{"compound": "yttrium hypocarbide (Y₂C)", "space_group": "P6₃/mmc", "method": "r2SCAN", "abs. cross section per particle volume (small sphere in water, 400–700 nm) [μm²/μm³]": 15, "abs. cross section per particle volume (small sphere in water, 700–1350 nm) [μm²/μm³]": 7.0}
{"compound": "K3Gd(C2O4)3·3H2O", "space_group": "P-1", "method": "r2SCAN+rVV10", "⟨q_Bader⟩(K) [e]": 0.89, "⟨q_Bader⟩(Gd) [e]": 2.27, "⟨q_Bader⟩(H) [e]": 0.62, "⟨q_Bader⟩(C) [e]": 1.74, "⟨q_Bader⟩(O) [e]": -1.28}